First-principles data

With r²SCAN+rVV10, we obtain for orthorhombic ZrGeTe4 (No. 36) a magnetic moment per atom of 0.00 μB/atom.
Calculations on monoclinic ScNi5H4 (No. 12) with DFT (r2SCAN) yield a magnetic moment per atom of 0.00 μB/atom.
With r²SCAN+rVV10, we obtain for NaW3O9 (Pmmm) a magnetic moment per atom of 0.00 μB/atom.
Calculations on MgZr2I4Cl2 (P-3m1) with r²SCAN+rVV10 yield a magnetic moment per atom of 0.00 μB/atom.